Crystal & Symmetry & Method & Result \\
\hline
Y2MnRu3 & R-3m & DFT-r2SCAN & Y 4d projected DOS at the Fermi level (states/eV per Y atom) 0.39; Mn 3d projected DOS at the Fermi level (states/eV per Mn atom) 0.41; Ru 4d projected DOS at the Fermi level (states/eV per Ru atom) 1.01 \\
Ta2Nb4Si5 & Ibam & DFT-r2SCAN & Ta 5d projected DOS at the Fermi level (states/eV per Ta atom) 0.45; Nb 4d projected DOS at the Fermi level (states/eV per Nb atom) 0.83; Si 3p projected DOS at the Fermi level (states/eV per Si atom) 0.095 \\
Ba2Zn3In5 & Ibam & DFT-r2SCAN & Ba 5d projected DOS at the Fermi level (states/eV per Ba atom) 0.50; Zn 3d projected DOS at the Fermi level (states/eV per Zn atom) 0.010; In 5s projected DOS at the Fermi level (states/eV per In atom) 0.046; In 5p projected DOS at the Fermi level (states/eV per In atom) 0.42 \\
AgZn8Ga5 & I-4 & DFT-r2SCAN & Ag 4d projected DOS at the Fermi level (states/eV per Ag atom) 0.047; Zn 3d projected DOS at the Fermi level (states/eV per Zn atom) 0.010; Ga 4s projected DOS at the Fermi level (states/eV per Ga atom) 0.063; Ga 4p projected DOS at the Fermi level (states/eV per Ga atom) 0.40 \\